Simulation summary

- Sn4AlAu3Sr2 in P-4m2, No. 115: DFT-r2SCAN electric field gradient (EFG) Vzz at strontium nuclei 2.78 ×10²¹ V/m², EFG asymmetry parameter η at the Sr site 0.13, abs(CQ) for Sr 20.5 MHz, highest pure quadrupole resonance frequency of strontium 3.41 MHz, electric field gradient (EFG) Vzz at aluminum nuclei -1.99 ×10²¹ V/m², EFG asymmetry parameter η at the Al site 0.00
- Pt2RhNi in P4/mmm, No. 123: DFT-r2SCAN electric field gradient (EFG) Vzz at nickel nuclei 3.73 ×10²¹ V/m², EFG asymmetry parameter η at the Ni site 0.00, abs(CQ) for Ni 14.6 MHz, highest pure quadrupole resonance frequency of nickel 7.30 MHz, electric field gradient (EFG) Vzz at rhodium nuclei -2.03 ×10²¹ V/m², EFG asymmetry parameter η at the Rh site 0.00
- Co3K2S4 in Fddd, No. 70: DFT-r2SCAN electric field gradient (EFG) Vzz at potassium nuclei -1.00 ×10²¹ V/m², EFG asymmetry parameter η at the K site 0.18, abs(CQ) for K 1.45 MHz, highest pure quadrupole resonance frequency of potassium 0.731 MHz, electric field gradient (EFG) Vzz at sulfur nuclei -4.26 ×10²¹ V/m², EFG asymmetry parameter η at the S site 0.13
- Ga5Ru3La2 in Ibam, No. 72: DFT-r2SCAN electric field gradient (EFG) Vzz at lanthanum nuclei 8.26 ×10²¹ V/m², EFG asymmetry parameter η at the La site 0.24, abs(CQ) for La 41.1 MHz, highest pure quadrupole resonance frequency of lanthanum 8.76 MHz
- ZrSiAs2 in Pm, No. 6: DFT-r2SCAN electric field gradient (EFG) Vzz at zirconium nuclei 2.88 ×10²¹ V/m², EFG asymmetry parameter η at the Zr site 0.53, abs(CQ) for Zr 12.2 MHz, highest pure quadrupole resonance frequency of zirconium 3.50 MHz, electric field gradient (EFG) Vzz at silicon nuclei -3.74 ×10²¹ V/m², EFG asymmetry parameter η at the Si site 0.48
- BiNdBa2O6 in C2/m, No. 12: DFT-r2SCAN electric field gradient (EFG) Vzz at barium nuclei -6.14 ×10²¹ V/m², EFG asymmetry parameter η at the Ba site 0.64, abs(CQ) for Ba 35.1 MHz, highest pure quadrupole resonance frequency of barium 18.7 MHz, electric field gradient (EFG) Vzz at bismuth nuclei -1.39 ×10²¹ V/m², EFG asymmetry parameter η at the Bi site 0.65
- K3ScSb2Se6 in C2/m: r2SCAN+rVV10 electric field gradient (EFG) Vzz at scandium nuclei 0.64 ×10²¹ V/m², EFG asymmetry parameter η at the Sc site 0.20, abs(CQ) for Sc 3.43 MHz, highest pure quadrupole resonance frequency of scandium 0.732 MHz, electric field gradient (EFG) Vzz at antimony nuclei -0.84 ×10²¹ V/m², EFG asymmetry parameter η at the Sb site 0.03
- Ru2CoZrB in P4/mmm, No. 123: DFT-r2SCAN electric field gradient (EFG) Vzz at zirconium nuclei -2.31 ×10²¹ V/m², EFG asymmetry parameter η at the Zr site 0.00, abs(CQ) for Zr 9.84 MHz, highest pure quadrupole resonance frequency of zirconium 2.95 MHz, electric field gradient (EFG) Vzz at cobalt nuclei -4.46 ×10²¹ V/m², EFG asymmetry parameter η at the Co site 0.00
- PtBaSi in P21/c, No. 14: DFT-r2SCAN electric field gradient (EFG) Vzz at barium nuclei -6.08 ×10²¹ V/m², EFG asymmetry parameter η at the Ba site 0.80, abs(CQ) for Ba 34.7 MHz, highest pure quadrupole resonance frequency of barium 19.1 MHz, electric field gradient (EFG) Vzz at silicon nuclei -3.53 ×10²¹ V/m², EFG asymmetry parameter η at the Si site 0.73
- AuPt3Sr2Si4 in P-4m2, No. 115: DFT-r2SCAN electric field gradient (EFG) Vzz at strontium nuclei 1.96 ×10²¹ V/m², EFG asymmetry parameter η at the Sr site 0.41, abs(CQ) for Sr 14.4 MHz, highest pure quadrupole resonance frequency of strontium 2.37 MHz
- LaBiAl2O6 in Imm2: DFT-r2SCAN electric field gradient (EFG) Vzz at lanthanum nuclei -4.90 ×10²¹ V/m², EFG asymmetry parameter η at the La site 0.62, abs(CQ) for La 24.4 MHz, highest pure quadrupole resonance frequency of lanthanum 5.02 MHz, electric field gradient (EFG) Vzz at bismuth nuclei -14.9 ×10²¹ V/m², EFG asymmetry parameter η at the Bi site 0.96
- FrYTe2 in R-3m: r2SCAN+rVV10 electric field gradient (EFG) Vzz at francium nuclei -28.5 ×10²¹ V/m², EFG asymmetry parameter η at the Fr site 0.00, electric field gradient (EFG) Vzz at yttrium nuclei 0.41 ×10²¹ V/m², EFG asymmetry parameter η at the Y site 0.00, electric field gradient (EFG) Vzz at tellurium nuclei -0.50 ×10²¹ V/m², EFG asymmetry parameter η at the Te site 0.00
- Ba2AgZrS5 in Cmc21: r2SCAN+rVV10 electric field gradient (EFG) Vzz at silver nuclei -7.07 ×10²¹ V/m², EFG asymmetry parameter η at the Ag site 0.38, electric field gradient (EFG) Vzz at zirconium nuclei -4.18 ×10²¹ V/m², EFG asymmetry parameter η at the Zr site 0.72, abs(CQ) for Zr 17.8 MHz, highest pure quadrupole resonance frequency of zirconium 4.94 MHz
- AgBaSi in P213, No. 198: DFT-r2SCAN electric field gradient (EFG) Vzz at barium nuclei -2.11 ×10²¹ V/m², EFG asymmetry parameter η at the Ba site 0.00, abs(CQ) for Ba 12.0 MHz, highest pure quadrupole resonance frequency of barium 6.02 MHz, electric field gradient (EFG) Vzz at silver nuclei 15.2 ×10²¹ V/m², EFG asymmetry parameter η at the Ag site 0.00
- In2Zn2Au4Ba3 in P-3m1, No. 164: DFT-r2SCAN electric field gradient (EFG) Vzz at zinc nuclei 8.41 ×10²¹ V/m², EFG asymmetry parameter η at the Zn site 0.00, abs(CQ) for Zn 24.8 MHz, highest pure quadrupole resonance frequency of zinc 7.44 MHz
- K2Co(H2P2O7)2·2H2O in P-1, No. 2: r2SCAN+U electric field gradient (EFG) Vzz at potassium nuclei -1.89 ×10²¹ V/m², EFG asymmetry parameter η at the K site 0.43, abs(CQ) for K 2.75 MHz, highest pure quadrupole resonance frequency of potassium 1.42 MHz, electric field gradient (EFG) Vzz at cobalt nuclei 9.57 ×10²¹ V/m², EFG asymmetry parameter η at the Co site 0.59
- Co2VNb in P4/mmm, No. 123: DFT-r2SCAN electric field gradient (EFG) Vzz at niobium nuclei -0.35 ×10²¹ V/m², EFG asymmetry parameter η at the Nb site 0.00, abs(CQ) for Nb 2.69 MHz, highest pure quadrupole resonance frequency of niobium 0.448 MHz, electric field gradient (EFG) Vzz at vanadium nuclei -0.17 ×10²¹ V/m², EFG asymmetry parameter η at the V site 0.00
- WTaSc2C4 in P2/m, No. 10: DFT-r2SCAN electric field gradient (EFG) Vzz at tantalum nuclei -13.1 ×10²¹ V/m², EFG asymmetry parameter η at the Ta site 0.70, abs(CQ) for Ta 1004 MHz, highest pure quadrupole resonance frequency of tantalum 204 MHz, electric field gradient (EFG) Vzz at tungsten nuclei -12.6 ×10²¹ V/m², EFG asymmetry parameter η at the W site 0.89
- YbHAt in P4/nmm: r2SCAN+rVV10 electric field gradient (EFG) Vzz at hydrogen nuclei -0.10 ×10²¹ V/m², EFG asymmetry parameter η at the H site 0.00, abs(CQ) for H 0.0069 MHz, highest pure quadrupole resonance frequency of hydrogen 0.0052 MHz, electric field gradient (EFG) Vzz at astatine nuclei 8.71 ×10²¹ V/m², EFG asymmetry parameter η at the At site 0.00
- Au6BaSi in R-3m, No. 166: DFT-r2SCAN electric field gradient (EFG) Vzz at barium nuclei -3.78 ×10²¹ V/m², EFG asymmetry parameter η at the Ba site 0.00, abs(CQ) for Ba 21.6 MHz, highest pure quadrupole resonance frequency of barium 10.8 MHz, electric field gradient (EFG) Vzz at silicon nuclei 3.82 ×10²¹ V/m², EFG asymmetry parameter η at the Si site 0.00
- K2H2Po in C2/c: r2SCAN+rVV10 electric field gradient (EFG) Vzz at potassium nuclei 0.32 ×10²¹ V/m², EFG asymmetry parameter η at the K site 0.10, abs(CQ) for K 0.462 MHz, highest pure quadrupole resonance frequency of potassium 0.231 MHz, electric field gradient (EFG) Vzz at hydrogen nuclei 3.07 ×10²¹ V/m², EFG asymmetry parameter η at the H site 0.00
- Sn4Ni2Sc3 in C2/m, No. 12: DFT-r2SCAN electric field gradient (EFG) Vzz at nickel nuclei -1.36 ×10²¹ V/m², EFG asymmetry parameter η at the Ni site 0.22, abs(CQ) for Ni 5.34 MHz, highest pure quadrupole resonance frequency of nickel 2.69 MHz
- RhPd2Ag in R-3m: DFT-r2SCAN electric field gradient (EFG) Vzz at rhodium nuclei 0.62 ×10²¹ V/m², EFG asymmetry parameter η at the Rh site 0.00, electric field gradient (EFG) Vzz at palladium nuclei 1.27 ×10²¹ V/m², EFG asymmetry parameter η at the Pd site 0.00, abs(CQ) for Pd 20.3 MHz, highest pure quadrupole resonance frequency of palladium 6.10 MHz
- Al3Nb4Y2C3 in C2/c, No. 15: DFT-r2SCAN electric field gradient (EFG) Vzz at yttrium nuclei 4.50 ×10²¹ V/m², EFG asymmetry parameter η at the Y site 0.49